DFT results

orthorhombic AlPtMg in Pnma, no. 62 by DFT (r2SCAN) → formation enthalpy -0.9 eV atom⁻¹
monoclinic Rh2Na2GeSe6 in C2/m, no. 12 by DFT (r2SCAN) → electron density-of-states effective mass 2.5 m_0, CB effective density of states at 300 K 1e+20 per cm³, ΔE to next CB 0.23 eV, effective hole mass 1.6 m_0, hole DOS effective mass 2.8 m_0, effective valence band density of states (300 K) 1.2e+20 per cm³
orthorhombic MnLa3SrLiO8 in Amm2, no. 38 by r²SCAN+U → mean atoms-in-molecules (AIM) basin volume for Li 2.7 Å^3, mean atoms-in-molecules (AIM) basin volume for Sr 15.8 Å^3, mean atoms-in-molecules (AIM) basin volume for La 17.9 Å^3, mean atoms-in-molecules (AIM) basin volume for Mn 6.4 Å^3, mean atoms-in-molecules (AIM) basin volume for O 13.0 Å^3
orthorhombic Rb5SiAs3 in Pnma, no. 62 by r²SCAN+rVV10 → mean energy of the filled arsenic 4p states measured from the valence band edge -1.42 eV
monoclinic C12H12B2N4 in P21/c, no. 14 by r²SCAN+rVV10 → boron electric field gradient (V_zz) 2.63 ×10²¹ V/m², B quadrupolar asymmetry parameter η_Q 0.69, unsigned quadrupole coupling constant (QCC) of B 2.58 MHz, max. NQR freq. (B) 1.39 MHz
monoclinic PuK3Rb2O6 in C2/m, no. 12 by r²SCAN+U → plutonium 5f occupation number per atom 4.7, mean energy of the filled plutonium 5f states measured from the valence band edge -1.42 eV, oxygen 2p occupation number per atom 4.8, mean energy of the filled oxygen 2p states measured from the valence band edge -1.33 eV
tetragonal SnGaZn2Pd4 in P4/mmm, no. 123 by DFT (r2SCAN) → plasma energy 7.21 eV, Fermi velocity v_F (rms) 9.22 ×10⁵ m/s, interconnect figure of merit ρλ 8.99 ×10⁻¹⁶ Ω m², plasma frequency along the direction where it is lowest 7.13 eV, highest plasma frequency ω_p in any direction 7.37 eV, resistivity scaling figure of merit ρλ for the best axis 8.75 ×10⁻¹⁶ Ω m²
BaSrMgSbAs in Cmc21 by hybrid DFT (HSE06) → theoretical E_g^dir 1.90 eV, theoretical SOC-corrected band gap 1.48 eV, theoretical lowest direct bandgap including spin-orbit interaction 1.76 eV